At the PET-OMat-S (machine-learned potential) level, MgCuP (space group F-43m, no. 216) shows a lowest optical phonon frequency at Γ (imaginary shown as negative) of 120.3 1/cm.

At the PET-OMAD-S (machine-learned potential) level, Te substituting for S in InS (space group Pnnm) (1 in 16) shows a ΔE_sub of 0.83 eV.

At the hybrid DFT (HSE06) level, the Ag3Br2Cl2 (110) surface (space group P-1, no. 2) (t_film = 9.2 Å) shows a workfunction of 6.73 eV.

At the DFT (r2SCAN) level, an arsenic atom occupying an antimony lattice site (site 4 of 6) in In5GaSb6 (space group Cm, no. 8) (on 1 of 18 sublattice sites) shows a cell parameter a of 15.14 Å, a unit-cell edge length b of 4.575 Å, a c of 12.94 Å, an average distance from the impurity site to the 4 nearest atoms of 2.676 Å and a ΔV/V (per-atom volumes) of -1.243 %.

At the DFT-PBEsol level, As substituting for Pt in L12 PtNi3 (space group Pm-3m) (1 in 8) shows a ΔE_sub of -0.44 eV.

At the SevenNet-0 (machine-learned potential) level, a gallium atom occupying an aluminum lattice site in TaAl (space group I41/amd, no. 141) (on 1 of 18 sublattice sites) shows a ΔE_sub of 0.01 eV.

According to hybrid DFT (HSE06), a neutral sulfur vacancy (next to 2 Sr and 3 Y) in SrYCuS3 (space group P21/m, no. 11) (periodic cell with 36 atoms) has a calculated largest spacing between adjacent energy levels near the Fermi level of 1.110 eV, a net spin magnetisation per cell of 0.000 μB and a maximum site-projected spin moment of 0.001 μB.

According to MACE-MPA-0+D3(BJ) (machine-learned potential), the BaSnO3 (001) surface (space group C2/c, no. 15) (t_film = 11.0 Å) has an E_surf of 0.82 J/m².

According to DFT-PBEsol, PdCu2Al (space group F-43m) has a density of electronic states g(E) within roughly 0.2 eV on either side of the Fermi level of 0.323 states/eV per atom, an average Fermi velocity of 10.49 10⁵ m/s, an elastic stiffness c11 of 162.8 GPa, an elastic stiffness c12 of 164.0 GPa and an elastic stiffness c44 of 93.96 GPa.

According to AM05, a carbon atom occupying a nitrogen lattice site in Zr3AlN2 (space group P63/mmc, no. 194) (on 1 of 12 sublattice sites) (remark: doubtful: it includes the strain energy of another functional's geometry) has a ΔE_sub of 2.15 eV.

At the r²SCAN+rVV10 level, Mn2CoS3O3 (space group Cm, no. 8) (remark: doubtful) shows a net magnetic moment μ of 0.56 μB/atom.

At the DFT (LDA) level, the Fe2Co3Pt4 (001) surface (space group C2/m, no. 12) (t_film = 7.5 Å) (remark: doubtful: it includes the strain energy of another functional's geometry) shows an E_surf of 3.23 J/m².

According to DFT (LDA), the Ni2Si (111) surface (space group Fm-3m, no. 225) (t_film = 6.1 Å) (remark: doubtful: it includes the strain energy of another functional's geometry) has an E_surf of 1.67 J/m².

According to r²SCAN+D3(BJ), a freestanding sheet of Sn2Se3 (space group R-3m, no. 166) (2L) has a workfunction of 5.03 eV.

According to LAK, the (100) surface of Sr2AlGeAs (space group P21/m) (14.6 Å film) has a calculated band gap Eg of 0.29 eV.

At the DFT-PBEsol level, RhPt3Al4 (space group R3, no. 146) shows a density of electronic states g(E) within roughly 0.4 eV on either side of the Fermi level of 0.413 states/eV per atom.

According to DFT (r2SCAN), the (110) surface of SrMgLaIn (space group P4mm) (8.4 Å film) has a density of electronic states g(E) within roughly 0.2 eV on either side of the Fermi level of 0.812 states/eV per atom.

According to r²SCAN+rVV10, V substituting for Ca in CaAl2O4 (space group P21/m) (1 in 4) has a ΔE_sub of 3.76 eV.

At the DFT (r2SCAN) level, a freestanding sheet of CoTeMoO6 (space group P21212, no. 18) (1L) (remark: not the ground state) shows an electron affinity χ of 4.82 eV.

At the DFT (LDA) level, neutral interstitial hydrogen in RuAgO3 (space group Pmmm, no. 47) (periodic cell with 30 atoms) shows a density of electronic states g(E) within roughly 0.4 eV on either side of the Fermi level of 0.579 states/eV per atom.

According to r²SCAN+rVV10, Ba2Ca4AlPb (space group P-1, no. 2) (remark: doubtful: it includes the strain energy of another functional's geometry) has an alloy formation enthalpy from the Cmcm parent compounds BaCa2Al and BaCa2Pb of 1.300 meV per atom.

According to hybrid DFT (HSE06), the RbKCaH4 (100) surface (space group I4mm, no. 107) (t_film = 11.0 Å) has a film thickness measured between the outermost atomic centers of 9.094 Å and a shortest interatomic contact of 2.186 Å.

According to DD-r²SCANH, a neutral zinc vacancy (site 4 of 4) in Mg2Zn4S3Se3 (space group Cm, no. 8) (periodic cell with 24 atoms) (remark: doubtful: the moment doesn't fit the electron count, so bands are partly filled on this k-mesh) has a calculated largest spacing between adjacent energy levels near the Fermi level of 2.581 eV, a calculated occupied-unoccupied gap of 0.000 eV, a net spin magnetisation per cell of 1.001 μB and a maximum site-projected spin moment of 0.231 μB.

At the DFT (r2SCAN) level, Ti3Ru4Al (space group I4/mmm) shows a cell parameter a of 4.304 Å, a c of 12.19 Å, a calculated density of 8.457 g/cm^3, an average nearest-neighbor distance of 2.615 Å and a shortest interatomic contact of 2.606 Å.

According to DFT (r2SCAN), the MgZn2S3 (100) surface (space group Cmc21, no. 36) (t_film = 11.6 Å) has an E_surf of 0.49 J/m².

At the DFT-PBEsol level, Gd2BiO2 (space group Fmmm) shows a net magnetic moment μ of 2.79 μB/atom.

According to DFT (r2SCAN), Ti4AuAg (space group P4/mmm, no. 123) has a cell parameter a of 2.981 Å and a c of 11.51 Å.

At the DFT-PBEsol level, a neutral Sn vacancy (next to 3 Ge and 1 Sn) in Sn2GeSi (space group P-6m2) (32-atom cell, from the pure elements) shows an energy of formation of 2.33 eV.

At the hybrid DFT (HSE06) level, a gallium atom occupying a zinc lattice site (site 2 of 3) in Mg3Cd2Zn3Se8 (space group Pm, no. 6) (on 1 of 6 sublattice sites) shows a calculated occupied-unoccupied gap of 0.000 eV.

At the r²SCAN+SOC level, the Hf4AuSnN2 (11-20) surface (space group P-6m2, no. 187) (t_film = 8.1 Å) (remark: doubtful: it includes the strain energy of another functional's geometry) shows an E_surf of 1.76 J/m².

According to MS-B86bl, a (001) slab of Fe4Co3 (t_film ≈ 10 Å, surface ∥ parent {100}_cubic, outermost Fe → Mn) has a density of electronic states g(E) within roughly 0.2 eV on either side of the Fermi level of 0.241 states/eV per atom, a spin polarization ratio near the Fermi energy of 21.94 % and a maximum site-projected spin moment of 3.847 μB.

At the DFT-PBEsol level, a neutral scandium vacancy in ScAu4Zn3 (space group P4/mmm, no. 123) (periodic cell with 32 atoms) shows a density of electronic states g(E) within roughly 0.4 eV on either side of the Fermi level of 0.360 states/eV per atom.